Computed values

CH3CH(CH3)OH(ad) → CH3C(CH3)OH(ad) + H(ad) on EtCp/Ir(111) (EtCp precoverage 1.9 × 10¹⁴ cm⁻²), cell cross-section 1.61 nm^2 by harmonic transition-state theory on r2SCAN+rVV10//rev-vdW-DF2 (remark: the same calculation in rev-vdW-DF2 missed its lab check on clean surfaces' barriers; may be too fast, as any rise to the separated fragments isn't counted) => decadic logarithm of the forward rate coefficient in s⁻¹ at 200 °C 5.5, decadic logarithm of the forward rate coefficient in s⁻¹ at 300 °C 6.8, decadic logarithm of the forward rate coefficient in s⁻¹ at 400 °C 7.7
the reaction MoBr4* + B* → MoBr3* + BBr* on Mo(110) precovered with 23.2 B per nm², 1.12 nm² cell by harmonic transition-state theory on r2SCAN+rVV10//rev-vdW-DF2 (remark: the same calculation in rev-vdW-DF2 missed its lab check on clean surfaces' barriers; the path may rise further; only an estimate, as no saddle converged; may be too fast, as any rise to the separated fragments isn't counted) => common logarithm of the rate constant of the forward reaction in s⁻¹ per site, at 200 °C and unit coverages 5.2, common logarithm of the rate constant of the forward reaction in s⁻¹ per site, at 300 °C and unit coverages 6.4, common logarithm of the rate constant of the forward reaction in s⁻¹ per site, at 400 °C and unit coverages 7.3